Relaxed structures from a DFT study of these cases:
- an N vacancy with added 2 H near the interface of Al2O3 on GaN(0001)
- an N vacancy near the interface of Al2O3 on GaN(0001)

They can include metastable forms and reference structures, such as a clean host or a free molecule. Learned potentials proposed many of the starting structures, and made any amorphous part.

A periodic cell (Al52Ga75H6N74O79, net moment 1 μB), relaxed in r2SCAN:
286
Lattice="11.4785 0 0 -0.4415 11.47 0 -0.3313 -0.3754 23.6772" pbc="T T T"
N 7.859 5.499 0.032
N 0.794 10.098 0.025
N 8.738 2.459 0.104
N 2.527 4.008 0.076
N 10.951 4.789 0.114
N 6.965 8.556 0.149
N 6.541 0.178 0.229
N 0.338 1.69 0.18
N 4.755 6.265 0.155
N 1.687 7.07 0.236
N 3.91 9.376 0.179
N 10.041 7.837 0.279
N 9.156 10.89 0.284
Ga 5.16 1.488 0.673
Ga 2.158 2.196 0.696
Ga 7.355 3.74 0.672
Ga 4.315 4.473 0.743
Ga 2.546 10.632 0.738
Ga 8.302 0.735 0.85
Ga 10.475 3.008 0.755
Ga 1.223 5.249 0.783
Ga 9.573 6.01 0.79
Ga 6.558 6.752 0.769
Ga 3.493 7.581 0.793
Ga 0.338 8.368 0.809
Ga 5.674 9.833 0.822
Ga 10.967 11.342 0.796
Ga 8.686 9.085 0.886
N 5.186 1.448 2.663
N 2.112 2.207 2.666
N 10.502 2.967 2.705
N 7.397 3.733 2.673
N 4.312 4.496 2.704
N 1.228 5.276 2.725
N 9.609 6.024 2.738
N 6.537 6.789 2.729
N 3.461 7.577 2.722
N 0.346 8.351 2.736
N 2.543 10.631 2.702
N 10.956 11.382 2.738
N 8.291 0.693 2.776
N 8.729 9.092 2.808
N 5.659 9.862 2.757
Ga 3.432 0.944 3.344
Ga 5.641 3.221 3.334
Ga 2.551 3.983 3.336
Ga 10.932 4.748 3.348
Ga 4.767 6.279 3.349
Ga 1.687 7.081 3.322
Ga 6.51 0.191 3.366
Ga 0.356 1.702 3.359
Ga 8.727 2.486 3.366
Ga 7.845 5.501 3.362
Ga 10.067 7.804 3.387
Ga 6.962 8.571 3.405
Ga 3.878 9.369 3.358
Ga 0.798 10.119 3.398
Ga 9.184 10.886 3.399
N 1.695 7.109 5.234
N 6.519 0.186 5.315
N 3.42 0.951 5.306
N 0.351 1.694 5.321
N 8.735 2.464 5.321
N 5.637 3.23 5.298
N 2.534 3.997 5.3
N 10.927 4.734 5.298
N 7.858 5.512 5.318
N 4.766 6.29 5.304
N 10.081 7.794 5.343
N 6.977 8.584 5.349
N 3.881 9.376 5.307
N 0.79 10.11 5.344
N 9.192 10.874 5.348
Ga 1.214 5.325 5.827
Ga 4.301 4.506 5.927
Ga 3.446 7.585 5.923
Ga -0.08 -0.086 5.997
Ga 8.291 0.672 5.96
Ga 5.186 1.449 5.951
Ga 2.101 2.222 5.984
Ga 10.503 2.953 5.974
Ga 7.405 3.733 5.954
Ga 9.627 6.008 5.969
Ga 6.537 6.79 5.952
Ga 0.37 8.316 5.982
Ga 8.762 9.079 5.978
Ga 5.645 9.871 5.957
Ga 2.551 10.636 5.971
H 1.358 5.785 7.378
N 8.284 0.623 7.912
N 5.175 1.444 7.901
N 10.454 2.853 7.931
N 7.407 3.724 7.908
N 4.284 4.51 7.877
N 9.653 5.971 7.931
N 6.559 6.794 7.898
N 3.498 7.615 7.869
N 0.395 8.272 7.946
N 8.796 9.052 7.929
N 5.656 9.875 7.903
N 2.543 10.628 7.923
N -0.06 -0.121 7.954
N 2.1 2.21 7.951
Ga 5.626 3.228 8.511
Ga 4.773 6.299 8.494
Ga 6.996 8.602 8.515
Ga 3.891 9.38 8.54
Ga 6.509 0.186 8.559
Ga 3.423 0.925 8.591
Ga 0.349 1.648 8.64
Ga 8.692 2.393 8.552
H 0.938 4.469 8.589
Ga 7.849 5.511 8.568
Ga 1.791 7.04 8.586
Ga 10.111 7.752 8.598
Ga 0.808 10.058 8.617
Ga 9.205 10.852 8.578
Ga 2.6 3.952 8.675
Ga 10.782 4.597 8.67
N 5.635 3.248 10.436
N 4.785 6.311 10.42
N 6.996 8.656 10.448
N 6.486 0.236 10.505
N 3.401 0.909 10.549
N 8.733 2.425 10.493
N 7.814 5.521 10.53
N 3.859 9.363 10.484
N 9.221 10.871 10.526
N 0.35 1.624 10.643
N 2.63 3.94 10.615
N 10.837 4.716 10.629
N 1.699 7.021 10.597
N 10.076 7.733 10.553
N 0.807 10.006 10.583
Ga 1.22 5.196 11.011
Ga 7.396 3.704 11.06
Ga 4.4 4.554 11.11
Ga 6.514 6.863 11.077
Ga 3.496 7.577 11.104
Ga 8.781 9.094 11.093
Ga 5.638 9.91 11.065
Ga 8.277 0.641 11.189
Ga 5.151 1.511 11.172
Ga 10.463 2.888 11.186
Ga 2.544 10.596 11.215
Ga 2.128 2.177 11.258
Ga 9.524 6.011 11.31
Ga 0.342 8.228 11.271
Ga -0.508 11.255 11.3
H 8.31 0.572 12.722
O 6.586 7.388 12.84
O 4.806 1.929 12.944
O 7.318 3.362 12.885
O 4.797 4.784 12.945
O 1.091 5.014 12.851
O 3.888 7.503 12.904
O 9.078 8.959 12.926
O 5.341 9.992 12.882
O 1.815 2.424 13.091
O 10.385 2.976 13.115
O -0.247 10.707 13.1
O 2.56 10.841 13.101
O 9.018 6.129 13.157
O 0.217 7.85 13.185
Al 8.14 7.677 13.674
Al 5.603 3.3 13.756
Al 0.494 3.585 13.812
Al 5.299 8.38 13.816
Al 8.715 2.899 13.909
Al 4.029 6.066 13.936
Al 0.833 6.37 13.944
Al 4.173 10.89 13.937
Al 10.57 9.202 14.078
Al 1.13 11.151 14.312
Al 2.817 2.407 14.573
O 8.638 1.324 14.762
O -0.301 5.232 14.836
O 2.423 6.194 14.771
Al 9.33 5.736 14.933
O 6.964 8.62 14.864
O 5.52 0.471 15.021
O 4.109 3.593 15.007
O 4.25 9.419 14.977
O 5.081 6.859 15.078
O 9.641 7.625 15.116
O 0.404 0.792 15.178
O 3.023 0.75 15.247
O 6.645 2.976 15.238
O 8.971 4.014 15.204
O 0.711 9.64 15.241
O 9.436 10.243 15.224
Al 10.133 0.499 15.373
O 1.338 3.161 15.394
Al 7.011 1.169 15.602
O 7.523 5.939 15.671
Al 7.956 9.64 15.955
Al 6.499 7.319 16.14
Al 7.454 4.219 16.306
Al 4.486 0.839 16.509
Al 2.412 6.49 16.519
Al 0.605 1.965 16.649
Al -0.168 5.05 16.637
O 7.243 11.092 16.569
Al 4.341 3.963 16.735
Al 4.064 9.156 16.665
O 10.31 1.424 16.856
O 0.743 6.471 16.925
O 2.575 8.218 16.852
Al 0.976 9.122 16.898
O 9.725 5.825 16.971
Al 9.62 7.611 17.029
O 7.967 8.272 17.096
O 6.134 1.439 17.217
O 3.803 2.371 17.288
O 5.917 4.524 17.38
O 3.231 5.218 17.423
O 5.322 8.058 17.358
O 10.77 8.902 17.442
O -0.049 3.54 17.523
O 3.968 10.751 17.465
O 8.495 3.819 17.788
Al 9.56 2.463 18.036
Al 7.139 0.373 18.089
O 1.493 1.395 18.125
O 1.556 9.866 18.482
Al 9.055 5.362 18.703
O 8.484 1.196 18.77
Al 3.297 2.327 18.98
O 9.696 7.228 19.011
Al 5.067 7.681 19.072
Al 10.262 9.303 19.124
Al 1.523 -0.015 19.216
Al 5.888 4.642 19.209
O 2.125 3.681 19.347
O 8.672 10.125 19.349
O 5.898 10.798 19.258
O -0.637 11.018 19.319
Al 0.302 3.466 19.395
Al 2.922 5.323 19.375
O 4.643 6.016 19.432
O 3.742 8.816 19.431
Al 4.084 10.658 19.361
O 10.556 2.194 19.518
O 10.7 4.96 19.462
O 1.673 6.647 19.467
O 3.389 0.61 19.601
Al 9.853 0.5 19.682
O 4.801 3.275 19.673
O 7.53 5.217 19.708
Al 1.94 8.451 19.653
Al -0.195 6.669 19.817
O 6.497 8.096 19.939
Al 7.106 9.691 19.867
O 0.113 8.506 20.081
O 1.576 -0.27 21.14
O 6.725 2.083 21.338
O 0.533 3.622 21.314
O 3.04 5.137 21.302
O 3.976 10.631 21.323
O 9.315 0.628 21.415
O 3.399 2.29 21.548
O 5.804 4.77 21.524
O 2.037 8.659 21.472
Al 5.236 2.939 21.556
O 8.956 3.857 21.576
Al 7.599 5.133 21.649
O 10.784 6.323 21.558
O 7.236 9.761 21.637
Al 3.163 0.463 21.677
O 8.017 6.922 21.723
O 4.827 7.647 21.741
O 10.019 9.267 21.731
Al 0.472 9.6 21.76
Al 8.341 2.132 21.893
Al 2.231 3.645 21.868
Al 10.602 4.522 21.908
Al 6.629 8.071 21.889
Al 4.477 5.898 21.97
Al 3.665 9.012 22.004
Al 9.624 7.53 22.132
Al 8.758 10.479 22.145
H -0.011 1.288 22.836
H 6.245 -0.223 22.885
H 1.351 6.72 22.892
N 3.094 0.517 23.649
N 5.261 2.867 23.645

A periodic cell (Al52Ga75H6N74O79, net moment 1 μB), relaxed in r2SCAN:
286
Lattice="11.4785 0 0 -0.4415 11.47 0 -0.3313 -0.3754 23.6772" pbc="T T T"
N 7.848 5.498 0.02
N 0.789 10.09 0.028
N 8.727 2.454 0.09
N 2.52 4.005 0.071
N 10.943 4.786 0.104
N 6.958 8.556 0.145
N 6.532 0.173 0.224
N 0.333 1.682 0.167
N 4.744 6.266 0.154
N 1.68 7.066 0.236
N 3.901 9.369 0.183
N 10.039 7.839 0.274
N 9.151 10.889 0.278
Ga 5.154 1.485 0.666
Ga 2.151 2.192 0.688
Ga 10.466 2.999 0.734
Ga 7.348 3.738 0.661
Ga 4.309 4.47 0.737
Ga 2.539 10.628 0.739
Ga 8.294 0.731 0.841
Ga 1.216 5.246 0.777
Ga 9.562 6.011 0.775
Ga 6.548 6.752 0.763
Ga 3.479 7.575 0.803
Ga 0.335 8.36 0.818
Ga 5.666 9.829 0.822
Ga 10.962 11.337 0.792
Ga 8.68 9.084 0.88
N 5.178 1.443 2.657
N 2.105 2.199 2.656
N 10.491 2.951 2.679
N 7.39 3.729 2.66
N 4.306 4.493 2.697
N 1.217 5.265 2.718
N 9.591 6.026 2.716
N 6.524 6.789 2.723
N 3.438 7.566 2.739
N 2.535 10.624 2.705
N 10.951 11.372 2.735
N 8.282 0.686 2.767
N 0.346 8.334 2.752
N 8.722 9.089 2.803
N 5.647 9.855 2.757
Ga 3.425 0.939 3.338
Ga 0.347 1.698 3.346
Ga 5.635 3.217 3.325
Ga 2.546 3.975 3.324
Ga 10.907 4.738 3.311
Ga 7.833 5.499 3.349
Ga 4.758 6.275 3.35
Ga 6.503 0.186 3.361
Ga 8.719 2.48 3.353
Ga 1.671 7.051 3.357
Ga 10.056 7.797 3.382
Ga 6.955 8.568 3.401
Ga 3.867 9.36 3.363
Ga 0.791 10.109 3.4
Ga 9.176 10.883 3.393
N 10.877 4.72 5.227
N 6.513 0.182 5.31
N 3.415 0.944 5.303
N 0.347 1.692 5.309
N 8.725 2.457 5.308
N 5.635 3.225 5.286
N 2.539 3.985 5.283
N 7.839 5.513 5.302
N 4.757 6.291 5.306
N 1.672 7.048 5.304
N 10.07 7.792 5.337
N 6.972 8.585 5.345
N 3.868 9.363 5.314
N 0.783 10.095 5.35
N 9.188 10.874 5.343
Ga 1.167 5.25 5.838
Ga 5.183 1.449 5.944
Ga 7.403 3.732 5.942
Ga 4.306 4.502 5.918
Ga 6.532 6.792 5.947
Ga 3.435 7.571 5.94
Ga -0.085 -0.085 5.989
Ga 8.286 0.674 5.956
Ga 2.098 2.221 5.965
Ga 10.492 2.959 5.956
Ga 9.61 6 5.955
Ga 0.355 8.3 5.983
Ga 8.757 9.081 5.973
Ga 5.639 9.869 5.952
Ga 2.545 10.632 5.969
H 0.681 5.073 7.385
N -0.054 -0.102 7.949
N 8.296 0.65 7.908
N 5.176 1.452 7.895
N 2.092 2.266 7.939
N 10.486 2.903 7.917
N 7.428 3.73 7.895
N 4.357 4.509 7.865
N 9.613 5.991 7.913
N 6.559 6.814 7.892
N 3.502 7.64 7.888
N 8.8 9.072 7.925
N 5.665 9.893 7.899
N 2.538 10.647 7.924
N 0.392 8.252 7.95
Ga 8.729 2.428 8.542
Ga 5.664 3.228 8.505
H 2.091 5.552 8.466
Ga 4.79 6.311 8.488
Ga 7.001 8.615 8.511
Ga 3.906 9.412 8.541
Ga 6.522 0.205 8.554
Ga 3.421 0.951 8.584
Ga 0.346 1.683 8.634
Ga 10.895 4.685 8.616
Ga 7.85 5.519 8.559
Ga 10.088 7.745 8.595
Ga 0.801 10.075 8.615
Ga 9.207 10.87 8.574
Ga 2.677 3.965 8.651
Ga 1.811 7.166 8.669
N 5.64 3.258 10.432
N 4.779 6.327 10.415
N 6.994 8.67 10.444
N 6.488 0.251 10.501
N 3.398 0.93 10.539
N 8.736 2.439 10.483
N 7.805 5.534 10.524
N 3.862 9.383 10.484
N 9.222 10.884 10.521
N 0.348 1.636 10.635
N 2.628 3.962 10.582
N 10.828 4.732 10.623
N 1.704 7.051 10.621
N 10.071 7.745 10.55
N 0.804 10.017 10.579
Ga 1.201 5.207 10.984
Ga 7.402 3.716 11.057
Ga 4.404 4.566 11.103
Ga 6.513 6.876 11.071
Ga 3.507 7.599 11.117
Ga 8.779 9.108 11.09
Ga 5.643 9.927 11.066
Ga 8.28 0.66 11.181
Ga 5.151 1.525 11.168
Ga 2.123 2.201 11.24
Ga 10.464 2.911 11.171
Ga 2.541 10.616 11.208
Ga 9.517 6.018 11.306
Ga 0.329 8.245 11.281
Ga -0.51 11.271 11.297
H 8.312 0.588 12.714
O 1.104 5.026 12.834
O 6.579 7.404 12.834
O 4.801 1.942 12.94
O 7.32 3.368 12.881
O 4.799 4.795 12.937
O 3.886 7.516 12.911
O 9.075 8.971 12.924
O 5.34 10.004 12.881
O 1.823 2.441 13.073
O 10.391 2.979 13.11
O -0.247 10.711 13.094
O 2.558 10.848 13.093
O 9.005 6.142 13.157
O 0.217 7.86 13.183
Al 8.134 7.689 13.668
Al 5.606 3.31 13.751
Al 0.5 3.596 13.798
Al 5.298 8.392 13.817
Al 8.723 2.906 13.9
Al 4.03 6.072 13.936
Al 0.837 6.375 13.933
Al 4.169 10.902 13.936
Al 10.567 9.209 14.079
Al 1.129 11.156 14.306
Al 2.824 2.414 14.557
O 8.639 1.333 14.758
O -0.299 5.24 14.824
O 2.423 6.201 14.766
Al 9.327 5.746 14.926
O 6.963 8.629 14.862
O 5.522 0.481 15.015
O 4.109 3.606 14.998
O 4.247 9.43 14.975
O 5.082 6.867 15.076
O 9.643 7.636 15.113
O 0.406 0.798 15.171
O 3.028 0.755 15.232
O 6.642 2.984 15.236
O 8.97 4.023 15.197
O 0.709 9.646 15.237
O 9.436 10.252 15.221
Al 10.135 0.509 15.367
O 1.342 3.166 15.379
Al 7.012 1.178 15.598
O 7.521 5.947 15.671
Al 7.956 9.648 15.953
Al 6.499 7.327 16.139
Al 7.453 4.227 16.3
Al 4.487 0.845 16.504
Al 2.41 6.495 16.515
Al 0.609 1.974 16.64
Al -0.168 5.057 16.627
O 7.241 11.099 16.565
Al 4.34 3.97 16.729
Al 4.062 9.163 16.663
O 10.314 1.432 16.849
O 2.574 8.223 16.847
O 0.74 6.48 16.917
Al 0.974 9.124 16.893
O 9.725 5.83 16.964
Al 9.619 7.617 17.025
O 7.966 8.28 17.092
O 6.133 1.447 17.213
O 3.801 2.376 17.278
O 5.914 4.529 17.376
O 3.228 5.222 17.417
O 5.321 8.066 17.355
O 10.768 8.908 17.438
O -0.043 3.549 17.514
O 3.966 10.758 17.461
O 8.495 3.824 17.78
Al 9.557 2.467 18.029
Al 7.135 0.378 18.085
O 1.496 1.399 18.119
O 1.553 9.868 18.477
Al 9.052 5.366 18.697
O 8.482 1.199 18.763
Al 3.287 2.327 18.967
O 9.693 7.231 19.005
Al 5.063 7.685 19.068
Al 10.26 9.307 19.12
Al 1.521 -0.013 19.21
Al 5.881 4.645 19.204
O 2.12 3.684 19.34
O 8.669 10.129 19.346
O 5.895 10.802 19.254
O -0.64 11.024 19.311
Al 0.298 3.471 19.388
Al 2.919 5.325 19.371
O 4.638 6.02 19.427
O 3.738 8.82 19.425
Al 4.081 10.661 19.359
O 10.555 2.197 19.509
O 10.695 4.963 19.457
O 1.67 6.649 19.461
O 3.385 0.611 19.598
Al 1.937 8.453 19.65
Al 9.851 0.504 19.675
O 4.79 3.279 19.665
O 7.525 5.22 19.702
Al -0.198 6.672 19.812
O 6.493 8.099 19.936
Al 7.103 9.693 19.863
O 0.11 8.509 20.077
O 1.571 -0.273 21.137
O 6.716 2.085 21.324
O 0.528 3.624 21.307
O 3.034 5.137 21.297
O 3.971 10.629 21.322
O 9.31 0.63 21.407
O 3.392 2.289 21.545
Al 5.227 2.94 21.546
O 5.795 4.772 21.516
O 2.033 8.658 21.47
O 8.949 3.858 21.567
Al 7.592 5.135 21.642
O 10.78 6.325 21.553
O 7.232 9.763 21.633
Al 3.157 0.462 21.674
O 8.014 6.925 21.719
O 4.822 7.648 21.738
O 10.017 9.27 21.726
Al 0.468 9.597 21.76
Al 8.331 2.133 21.881
Al 2.225 3.645 21.862
Al 10.596 4.523 21.898
Al 6.625 8.073 21.885
Al 4.47 5.9 21.969
Al 3.659 9.01 22.007
Al 9.622 7.533 22.128
Al 8.755 10.482 22.139
H -0.011 1.273 22.823
H 6.235 -0.232 22.88
H 1.346 6.723 22.893
N 3.088 0.511 23.645
N 5.253 2.864 23.636

A periodic cell (Al52Ga75H6N74O79, charge +3), relaxed in r2SCAN:
286
Lattice="11.4785 0 0 -0.4415 11.47 0 -0.3313 -0.3754 23.6772" pbc="T T T"
N 7.851 5.496 0.037
N 0.793 10.089 0.034
N 8.732 2.455 0.101
N 2.523 4.006 0.087
N 10.949 4.788 0.135
N 6.537 0.171 0.225
N 0.333 1.683 0.172
N 4.75 6.264 0.158
N 6.96 8.554 0.151
N 3.904 9.366 0.179
N 1.679 7.058 0.271
N 10.036 7.836 0.289
N 9.152 10.89 0.283
Ga 5.158 1.481 0.65
Ga 2.156 2.181 0.66
Ga 10.467 2.997 0.73
Ga 7.352 3.735 0.652
Ga 4.323 4.467 0.716
Ga 2.544 10.623 0.723
Ga 8.295 0.731 0.832
Ga 1.22 5.238 0.791
Ga 9.559 6.012 0.773
Ga 6.552 6.752 0.754
Ga 3.491 7.577 0.783
Ga 0.329 8.366 0.804
Ga 5.668 9.829 0.806
Ga 10.962 11.335 0.778
Ga 8.677 9.088 0.87
N 2.109 2.178 2.65
N 5.185 1.44 2.659
N 10.495 2.953 2.699
N 7.401 3.727 2.673
N 4.328 4.49 2.696
N 9.593 6.027 2.739
N 6.526 6.789 2.729
N 3.453 7.57 2.736
N 2.539 10.615 2.704
N 10.95 11.377 2.734
N 8.285 0.688 2.771
N 1.227 5.261 2.804
N 0.339 8.346 2.753
N 8.721 9.091 2.804
N 5.651 9.856 2.755
Ga 6.508 0.183 3.344
Ga 3.439 0.923 3.316
Ga 0.35 1.691 3.331
Ga 8.719 2.473 3.346
Ga 5.653 3.205 3.307
Ga 2.595 3.927 3.26
Ga 10.876 4.73 3.292
Ga 7.825 5.499 3.338
Ga 4.766 6.274 3.33
Ga 1.687 7.109 3.302
Ga 3.879 9.365 3.346
Ga 10.05 7.809 3.366
Ga 6.956 8.57 3.384
Ga 0.792 10.125 3.38
Ga 9.176 10.883 3.376
N 6.518 0.179 5.307
N 3.424 0.93 5.297
N 0.348 1.694 5.312
N 8.745 2.463 5.322
N 5.648 3.218 5.29
N 2.571 3.949 5.283
N 10.914 4.736 5.31
N 7.847 5.514 5.31
N 4.754 6.285 5.307
N 1.671 7.069 5.31
N 10.064 7.8 5.338
N 6.969 8.583 5.34
N 3.869 9.351 5.316
N 0.781 10.103 5.342
N 9.186 10.874 5.339
Ga 1.233 5.25 5.381
Ga 8.287 0.669 5.936
Ga 5.19 1.438 5.926
Ga 2.102 2.179 5.941
Ga 7.414 3.731 5.925
Ga 4.334 4.497 5.89
Ga 9.599 6.028 5.936
Ga 6.53 6.798 5.928
Ga 3.445 7.568 5.919
Ga 5.642 9.868 5.932
Ga 2.546 10.62 5.947
Ga 11.383 -0.087 5.972
Ga 10.506 2.947 5.952
Ga 0.333 8.327 5.956
Ga 8.743 9.09 5.96
H 0.773 5.676 7.705
N -0.086 -0.078 7.942
N 8.29 0.643 7.899
N 5.173 1.446 7.888
N 2.086 2.183 7.925
N 10.52 2.937 7.935
N 7.441 3.74 7.892
N 4.329 4.514 7.855
H 1.297 5.152 7.884
N 9.599 6.027 7.912
N 6.52 6.822 7.884
N 3.438 7.574 7.888
N 0.332 8.311 7.932
N 8.774 9.076 7.921
N 5.648 9.881 7.888
N 2.527 10.604 7.912
Ga 8.705 2.389 8.544
Ga 5.698 3.205 8.5
Ga 4.772 6.305 8.513
Ga 6.984 8.621 8.521
Ga 3.914 9.398 8.539
Ga 6.516 0.191 8.553
Ga 3.447 0.868 8.587
Ga 7.778 5.546 8.564
Ga 10.051 7.793 8.622
Ga 0.765 10.139 8.619
Ga 9.188 10.864 8.585
Ga 0.34 1.66 8.669
Ga 2.886 3.68 8.69
Ga 1.784 7.472 8.749
Ga 10.469 4.613 8.761
N 5.632 3.255 10.417
N 4.786 6.32 10.423
N 6.986 8.668 10.448
N 6.488 0.247 10.494
N 3.399 0.92 10.531
N 8.748 2.446 10.474
N 2.61 3.967 10.522
N 7.818 5.533 10.521
N 3.853 9.368 10.471
N 9.218 10.88 10.526
N 0.349 1.624 10.645
N 10.857 4.725 10.593
N 1.702 7.036 10.582
N 10.069 7.745 10.559
N 0.801 10.006 10.573
Ga 1.218 5.211 11.011
Ga 7.399 3.713 11.064
Ga 4.422 4.568 11.12
Ga 6.521 6.88 11.101
Ga 3.532 7.596 11.14
Ga 8.761 9.113 11.124
Ga 5.637 9.927 11.087
Ga 8.276 0.655 11.193
Ga 5.157 1.513 11.176
Ga 10.467 2.874 11.222
Ga 2.538 10.601 11.226
Ga 2.121 2.169 11.264
Ga 9.509 6.047 11.348
Ga 0.309 8.255 11.323
Ga -0.52 11.25 11.329
H 8.312 0.601 12.722
O 1.09 5.046 12.821
O 6.591 7.404 12.849
O 4.78 1.955 12.922
O 7.317 3.359 12.867
O 4.801 4.79 12.93
O 3.89 7.515 12.916
O 9.081 8.954 12.933
O 5.314 10.015 12.883
O 1.836 2.477 13.057
O 10.387 3.007 13.107
O -0.246 10.693 13.1
O 2.545 10.826 13.082
O 9.028 6.127 13.16
O 0.231 7.841 13.174
Al 8.143 7.681 13.713
Al 5.607 3.296 13.768
Al 0.5 3.616 13.832
Al 5.306 8.413 13.847
Al 8.697 2.908 13.932
Al 4.055 6.071 13.947
Al 0.855 6.38 13.973
Al 4.142 10.924 13.97
Al 10.562 9.2 14.125
Al 1.131 11.123 14.336
Al 2.843 2.394 14.55
O 8.661 1.319 14.747
O -0.267 5.213 14.831
O 2.452 6.175 14.758
O 6.966 8.642 14.869
O 5.547 0.501 15.007
O 4.136 3.588 14.992
Al 9.349 5.742 14.958
O 4.255 9.446 14.989
O 5.095 6.878 15.079
O 9.646 7.635 15.106
O 3.071 0.714 15.185
O 0.431 0.776 15.198
O 6.69 2.981 15.213
O 8.984 4.029 15.204
O 0.698 9.595 15.232
O 9.438 10.257 15.233
Al 10.154 0.514 15.392
O 1.375 3.14 15.365
Al 7.04 1.171 15.608
O 7.536 5.961 15.657
Al 7.958 9.659 15.971
Al 6.509 7.334 16.159
Al 7.458 4.237 16.302
Al 4.52 0.851 16.512
Al 2.449 6.515 16.504
O 7.253 11.112 16.58
Al 0.629 2.002 16.66
Al 4.333 3.967 16.731
Al -0.127 5.11 16.652
Al 4.084 9.183 16.684
O 10.326 1.501 16.836
O 0.745 6.597 16.806
O 2.617 8.229 16.844
Al 0.967 9.037 16.891
O 9.749 5.837 16.954
Al 9.611 7.619 17.055
O 7.963 8.279 17.095
O 6.154 1.467 17.211
O 3.798 2.367 17.261
O 5.912 4.534 17.358
O 3.205 5.212 17.411
O 5.333 8.071 17.366
O 10.748 8.917 17.44
O 0.054 3.605 17.519
O 3.988 10.776 17.474
O 8.5 3.842 17.78
Al 9.53 2.468 18.044
Al 7.132 0.387 18.101
O 1.523 1.409 18.13
O 1.545 9.843 18.464
Al 9.055 5.37 18.712
O 8.487 1.198 18.774
Al 3.267 2.314 18.95
O 9.684 7.214 19.004
Al 5.067 7.685 19.078
Al 10.276 9.339 19.118
Al 1.537 -0.026 19.2
Al 5.879 4.64 19.193
O 5.905 10.805 19.267
O -0.629 11.046 19.3
Al 0.307 3.484 19.394
O 2.132 3.681 19.377
Al 2.914 5.327 19.379
O 4.634 6.016 19.423
O 1.651 6.647 19.431
O 3.742 8.822 19.439
O 8.683 10.136 19.37
Al 4.095 10.662 19.377
O 10.558 2.216 19.496
O 10.697 4.967 19.47
O 3.389 0.606 19.609
Al 1.936 8.45 19.649
Al 9.864 0.517 19.688
O 4.792 3.27 19.653
O 7.52 5.212 19.706
Al -0.208 6.678 19.832
O 6.5 8.099 19.942
Al 7.113 9.694 19.87
O 0.101 8.512 20.083
O 1.577 -0.285 21.136
O 6.723 2.081 21.334
O 0.525 3.621 21.326
O 3.024 5.155 21.309
O 3.979 10.628 21.332
O 9.328 0.64 21.42
Al 5.229 2.934 21.524
O 5.793 4.764 21.527
O 2.03 8.64 21.474
O 3.402 2.292 21.566
O 8.953 3.862 21.587
Al 7.59 5.131 21.632
O 10.785 6.328 21.574
O 7.236 9.762 21.643
Al 3.161 0.46 21.661
O 8.015 6.917 21.73
O 4.829 7.644 21.743
O 10.023 9.269 21.75
Al 0.47 9.591 21.755
Al 8.338 2.134 21.883
Al 2.228 3.648 21.851
Al 10.599 4.526 21.909
Al 6.629 8.071 21.879
Al 4.474 5.899 21.963
Al 3.66 9.004 21.992
Al 9.619 7.534 22.134
Al 8.76 10.483 22.135
H -0.024 1.28 22.827
H 6.241 -0.235 22.88
H 1.338 6.694 22.926
N 3.092 0.506 23.646
N 5.263 2.859 23.647
